We ran r2SCAN with a full core hole on an O atom (neighbours Ga at 1.81 Å (which has 4 O), Zn at 2.11 Å (4 O), In at 2.24 Å (4 O), In at 2.49 Å (5 O); 2.14 Å from the defect) at an O vacancy (charge +2; the missing O was bonded to 2 In and 1 Ga; nearest metals In at 2.2 Å, Ga at 2.3 Å, In at 2.4 Å, In at 3.3 Å and Ga at 3.6 Å) in low-density amorphous InGaZnO<sub>4</sub> (5.53 g/cm³) (1 eV smearing, energy calibration from the experimental ZnO peak position) (remark: such values missed their lab check; a learned potential made the glass) and found that its photon energy at which the O K-edge absorption cross section first reaches 0.25 Mb is 531.90 eV, its center of gravity of the O K-edge absorption from 528 to 548 eV is 538.21 eV, its O K-edge XANES peak energy (peak 1 of 5) is 533.3 eV, its O K-edge absorption peak energy (2nd of 5 peaks) is 534.8 eV, its O K-edge absorption peak energy (3rd of 5 peaks) is 538.1 eV and its O K-edge XAS peak position (4th of 5 peaks) is 543.1 eV.
When the AlH(CH<sub>3</sub>)<sub>2</sub>* → AlH(CH<sub>3</sub>)* + CH<sub>3</sub>* step on Al-terminated θ-CuAl<sub>2</sub>(001) at a pre-coverage of 2.2 Me2NCH2CH(Me)O per nm² (1.83 nm² cell, dmap: 1-dimethylamino-2-propoxide) is calculated with optB88-vdW//rev-vdW-DF2 (remark: the same calculation in rev-vdW-DF2 missed its lab check on clean surfaces' barriers; the surface itself rearranges; the layer rearranges into a higher form than its reference, and a lower one may exist; it binds differently on the clean surface; the clean surface's cell may differ in width), the coverage-induced shift of the transition-state energy from its clean-surface value, both relative to the gas phase is 0.74 eV.